Simulation summary

DD-PBE0 on HSE06 geometries predicts that a N(O)-N(O) pair in rutile SnO2 in P4_2/mnm (charge +2, spin 1, about C1 symmetry, nucleus: Sn with 5 O at 2.01 to 2.06 Å and 1 N at 2.34 Å, 2.34 Å from the atom with the most spin) (remark: the isotropic part lacks core polarization) has a ¹¹⁹Sn isotropic hyperfine parameter of -228 MHz and a ¹¹⁹Sn dipolar hyperfine coupling T (A∥ = a_iso + 2T) of -21.3 MHz.